First-principles data

1. Sc-substituted AlN in the layered hexagonal phase, kept flat, with Sc at 25% cation-site occupancy, in-plane cell vectors of the wurtzite phase's (0001) plane scaled by -1% biaxial strain, one special quasi-random Al36Sc12N48 cell: r2SCAN+rVV10 (remark: not checked against measurements) energy relative to the wurtzite film 356.4 meV per formula unit
2. Ga-substituted Al0.67Sc0.33N in the layered hexagonal phase, kept flat, with Ga at 16.7% cation-site occupancy, in-plane cell vectors of the wurtzite phase's (0001) plane scaled by 0% biaxial strain, one special quasi-random Al24Sc16Ga8N48 cell: PBEsol (remark: not checked against measurements) energy relative to the wurtzite film 230.5 meV per formula unit
3. Lu-substituted AlN in the layered hexagonal phase, kept flat, with Lu at 8.33% cation-site occupancy, in-plane cell vectors of the wurtzite phase's (0001) plane scaled by 0% biaxial strain, one special quasi-random Al44Lu4N48 cell: r2SCAN+rVV10 (remark: not checked against measurements) energy relative to the wurtzite film 402.0 meV per formula unit
4. In-substituted AlN in the layered hexagonal phase, kept flat, with In at 8.33% cation-site occupancy, in-plane cell vectors of the wurtzite phase's (0001) plane scaled by 0% biaxial strain, one special quasi-random Al44In4N48 cell: LDA (remark: not checked against measurements) energy relative to the wurtzite film 449.1 meV per formula unit
5. Ga-substituted Al0.75Sc0.25N in the layered hexagonal phase, kept flat, with Ga at 8.33% cation-site occupancy, in-plane cell vectors of the wurtzite phase's (0001) plane scaled by +3% biaxial strain, one special quasi-random Al32Sc12Ga4N48 cell: HSE06 on r2SCAN+rVV10 geometries (remark: not checked against measurements) energy relative to the wurtzite film 127.8 meV per formula unit
6. In-substituted GaN in the layered hexagonal phase, kept flat, with In at 33.3% cation-site occupancy, in-plane cell vectors of the wurtzite phase's (0001) plane scaled by +1% biaxial strain, one special quasi-random Ga32In16N48 cell: HSE06 on r2SCAN+rVV10 geometries (remark: not checked against measurements) energy relative to the wurtzite film 476.0 meV per formula unit
7. Sc-substituted AlN in the layered hexagonal phase, kept flat, with Sc at 16.7% cation-site occupancy, in-plane cell vectors of the wurtzite phase's (0001) plane scaled by -3% biaxial strain, one special quasi-random Al40Sc8N48 cell: r2SCAN+rVV10 (remark: not checked against measurements) energy relative to the wurtzite film 587.2 meV per formula unit
8. Sc-substituted GaN in the layered hexagonal phase, kept flat, with Sc at 8.33% cation-site occupancy, in-plane cell vectors of the wurtzite phase's (0001) plane scaled by +1% biaxial strain, one special quasi-random Ga44Sc4N48 cell: LDA (remark: not checked against measurements) energy relative to the wurtzite film 458.6 meV per formula unit
9. layered hexagonal (held flat) GaN with Gd on 8.33% of the cation sites, clamped to the wurtzite phase's (0001) plane at -1% biaxial strain, one quasi-random Ga44Gd4N48 cell: r2SCAN (remark: not checked against measurements) energy relative to the wurtzite film 542.1 meV per formula unit
10. layered hexagonal (held flat) Al0.67Sc0.33N with B on 8.33% of the cation sites, clamped to the wurtzite phase's (0001) plane at -2% biaxial strain, one quasi-random Al28Sc16B4N48 cell: LDA (remark: not checked against measurements) energy relative to the wurtzite film 232.1 meV per formula unit
11. Y-substituted GaN in the layered hexagonal phase, kept flat, with Y at 16.7% cation-site occupancy, in-plane cell vectors of the wurtzite phase's (0001) plane scaled by 0% biaxial strain, one special quasi-random Ga40Y8N48 cell: r2SCAN (remark: not checked against measurements) energy relative to the wurtzite film 439.5 meV per formula unit
12. Sc-substituted AlN in the layered hexagonal phase, kept flat, with Sc at 50% cation-site occupancy, in-plane cell vectors of the wurtzite phase's (0001) plane scaled by -1% biaxial strain, one special quasi-random Al24Sc24N48 cell: r2SCAN+rVV10 (remark: not checked against measurements) energy relative to the wurtzite film 123.5 meV per formula unit